Simulation summary

We ran r²SCAN on an O atom (bonded to 1 In, 1 Ga and 2 Zn; 2.41 Å from the defect) at an O vacancy holding two H (charge 0; as two H on metals; the missing O was bonded to 1 In and 2 Ga; nearest metals Ga at 1.6 Å, In at 2.2 Å, Ga at 2.5 Å, Zn at 2.9 Å and Ga at 3.6 Å) in reduced-density amorphous InGaZnO4 (ρ = 5.53 g cm⁻³) (remark: not checked against measurements; a learned potential made the glass; with the core hole its sign may differ) and found that its O 1s XPS binding energy shift (initial-state approximation) referenced to the mean of all O sites in the defect-free film is -0.24 eV and its O 1s BE shift (initial state only, same atom, defective minus pristine) is -0.51 eV.